Q: What does r2SCAN+SOC give for Rb3NaSe2 (Ibam)?
A: The VB spin splitting is 0.00 meV, the coefficient α of the SOC-induced valence-band spin splitting is 0.00 eV Å, the spin splitting Δ$_{CB}$ is 0.00 meV and the conduction band spin splitting parameter α$_{c}$ is 0.00 eV Å.

Task: estimate the r2SCAN+SOC result for Ba$_{2}$BiAlO$_{6}$ (Fm$\bar{3}$m).
Answer: VB spin splitting 0.00 meV, coefficient α of the SOC-induced valence-band spin splitting 0.00 eV Å, spin splitting Δ$_{CB}$ 0.00 meV and conduction band spin splitting parameter α$_{c}$ 0.00 eV Å

Task: estimate the r2SCAN+SOC result for CaZnO$_{2}$ (Pna2$_{1}$).
Answer: VB spin splitting 0.00 meV and spin splitting Δ$_{CB}$ 0.00 meV

Q: What does r2SCAN+SOC give for C$_{20}$H$_{17}$F$_{5}$N$_{2}$O$_{2}$ (P1)?
A: The VB spin splitting is 0.00 meV and the spin splitting Δ$_{CB}$ is 0.00 meV.

Q: What does r2SCAN+SOC give for CaHfBr6 (P-31m)?
A: The VB spin splitting is 0.00 meV, the coefficient α of the SOC-induced valence-band spin splitting is 0.00 eV Å, the spin splitting Δ$_{CB}$ is 0.00 meV and the conduction band spin splitting parameter α$_{c}$ is 0.00 eV Å.

Task: estimate the r2SCAN+SOC result for Cs$_{2}$HfF$_{6}$ (P$\bar{3}$m1).
Answer: VB spin splitting 0.00 meV, coefficient α of the SOC-induced valence-band spin splitting 0.00 eV Å, spin splitting Δ$_{CB}$ 0.00 meV and conduction band spin splitting parameter α$_{c}$ 0.00 eV Å

Q: What does r2SCAN+SOC give for ordered CdTe$_{0.8}$S$_{0.2}$ (R3m)?
A: The VB spin splitting is 0.00 meV, the spin splitting Δ$_{CB}$ is 0.00 meV and the conduction band spin splitting parameter α$_{c}$ is 0.35 eV Å.

Q: What does r2SCAN+SOC give for K$_{2}$BiScTe$_{4}$ (P2/m)?
A: The VB spin splitting is 0.00 meV, the coefficient α of the SOC-induced valence-band spin splitting is 0.00 eV Å, the spin splitting Δ$_{CB}$ is 0.00 meV and the conduction band spin splitting parameter α$_{c}$ is 0.00 eV Å.